First-principles data

Within TASK, interstitial O near the interface of amorphous HfO2 on amorphous InGa3Zn2O8 (0.7 Å into the amorphous HfO2 from interface 1, bonded to 2 O at charge +2, bonded to 2 Hf + 2 Zn at charge -2) (remark: one site in one model; one charge is only metastable; the glass itself may hold the carrier; not converged with the cell's size; the same calculation in HSE06 missed its lab check) is found to have a transition level above valence band of amorphous InGa3Zn2O8 (+2/+1) of 0.14 eV.
interstitial Ag near the interface of amorphous Al2O3 on amorphous InGa3Zn2O8 (1.5 Å into the amorphous InGa3Zn2O8 from interface 2, bonded to 4 O at charge +3, bonded to 3 O + 1 Zn at charge +1) was studied in HSE (remark: one site in one model; the glass itself may hold the carrier; includes a wider rearrangement of the stack; the defect moves or rebonds away from this site; not converged with the cell's size), where its transition level above valence band of amorphous InGa3Zn2O8 (+3/+2) equals 0.80 eV, its transition level below conduction band of amorphous InGa3Zn2O8 (+3/+2) equals 2.06 eV, its transition level above valence band of amorphous Al2O3 (+3/+2) equals 0.41 eV, its transition level below conduction band of amorphous Al2O3 (+3/+2) equals 5.02 eV, its transition level above valence band of amorphous InGa3Zn2O8 (+2/+1) equals 0.80 eV and its transition level below conduction band of amorphous InGa3Zn2O8 (+2/+1) equals 2.06 eV.